r²SCAN gives a (11-20) slab of hexagonal V2GaC (P63/mmc) (7.3-Å-thick slab) a surface formation energy of 2.78 J/m2.

PBEsol predicts that a (010) slab of monoclinic Ba2SrReO6 (C2/m) (11.9-Å-thick slab) has a surface formation energy of 0.84 J/m2.

GAM predicts that a (11-20) slab of rhombohedral BaZn2Al (R-3m) (6.6-Å-thick slab) (remark: doubtful: it includes the strain energy of another functional's geometry) has a surface formation energy of 0.62 J/m2.

LDA gives a (10-10) slab of hexagonal IrNi5 (P-62m) (15.0-Å-thick slab) (remark: doubtful: it includes the strain energy of another functional's geometry) a surface formation energy of 2.99 J/m2.

LDA predicts that a (001) slab of monoclinic FePTe (P21/c) (13.7-Å-thick slab) (remark: doubtful: it includes the strain energy of another functional's geometry) has a surface formation energy of 1.35 J/m2.

mBEEF predicts that a (110) slab of tetragonal Y2CuGa (P4/mmm) (7.3-Å-thick slab) (remark: doubtful: it includes the strain energy of another functional's geometry) has a surface formation energy of 1.07 J/m2.

PET-OMat-S (machine-learned potential) gives the (110) surface of Pt4Sn (I4/m) (8.9 Å film) a surface formation energy of 1.46 J/m2.

r²SCAN gives a (100) slab of orthorhombic GaAl3BAs5 (Imm2) (7.7-Å-thick slab) a surface formation energy of 0.77 J/m2.